Calculated properties

In2Ga2N3As (P3m1), Sn substituting for As, 1 in 4; HSE06 (remark: doubtful); N(E) within ~0.4 eV of E_F: 0.099 states/eV per atom
Sn₂Ir (Fm3̄m, No. 225), Co at the Ir position (Co_Ir), 1 in every 8 substituted; r²SCAN; N(E) within ~0.4 eV of E_F: 0.430 states/eV per atom
Mo₄W₃Nb₂ (P3̄m1, No. 164); HSEsol; calculated E_gap: 0.00 eV
SrAl2S4 (Cccm), neutral Sr-on-Al antisite, 28-atom cell, from the pure elements; SOGGA (remark: doubtful: it includes the strain energy of another functional's geometry); formation energy: 0.91 eV